o-HfO$_2$ (Pca2₁, polar), clamped to the polar phase's (001) plane at +2% biaxial strain, in its own lowest orientation / r2SCAN+rVV10 / average Bader charge of Hf 2.73 e / average Bader charge of O -1.37 e